DFT results

Within HSE06 with spin–orbit coupling, the interface of In₀.₃₁₂₅Ga₀.₆₈₇₅As₀.₇₅Sb₀.₂₅ with In₀.₁₈₇₅Al₀.₈₁₂₅As₀.₆₈₇₅Sb₀.₃₁₂₅, pseudomorphic on InP(001) is found to have a conduction band lineup (second layer measured from the first layer) of 0.798 eV, a valence band lineup (first layer measured from the second layer) of 0.330 eV, a theoretical E_g(first layer) of 0.495 eV and a theoretical E_g(second layer) of 1.62 eV. Within HSE06 with spin–orbit coupling, In0.1875Ga0.8125Sb/In0.25Al0.25Ga0.5Sb on GaSb(001) is found to have a conduction band lineup (second layer measured from the first layer) of 0.275 eV, a valence band lineup (first layer measured from the second layer) of 0.0896 eV, a theoretical E_g(first layer) of 0.425 eV and a theoretical E_g(second layer) of 0.790 eV. Within HSE06 with spin–orbit coupling, the interface of Sn₀.₀₉₃₇₅Ge₀.₉₀₆₂₅ with Ge₀.₈₁₂₅Si₀.₁₈₇₅, pseudomorphic on Ge(001) is found to have a conduction band lineup (second layer measured from the first layer) of 0.0493 eV, a valence band lineup (first layer measured from the second layer) of 0.316 eV, a theoretical E_g(first layer) of 0.459 eV and a theoretical E_g(second layer) of 0.824 eV. the interface of In₀.₃₇₅Ga₀.₆₂₅As₀.₈₇₅Sb₀.₁₂₅ with In₀.₁₂₅Al₀.₅₆₂₅Ga₀.₃₁₂₅As₀.₄₃₇₅Sb₀.₅₆₂₅, pseudomorphic on InP(001) was studied in HSE06 with spin–orbit coupling, where its conduction band lineup (second layer measured from the first layer) equals 0.973 eV, its valence band lineup (first layer measured from the second layer) equals -0.0945 eV, its theoretical E_g(first layer) equals 0.502 eV and its theoretical E_g(second layer) equals 1.38 eV.